Calculated properties

| Crystal | System | Method | Remark | log10 of the unblocked reaction probability per gas-surface encounter at 300 °C (no blocking by the layer) |
|---|---|---|---|---|
| reaction MoH2Cp2* → MoHCp2* + H* on Mo(321) precovered with 10.8 O per nm² | periodic surface cell of 1.67 square nanometres | harmonic transition-state theory on r2SCAN+rVV10//rev-vdW-DF2 | the same calculation in rev-vdW-DF2 missed its lab check on clean surfaces' barriers; no saddle, as the path falls straight to the products; may be too fast, as any rise to the separated fragments isn't counted | 0.0 |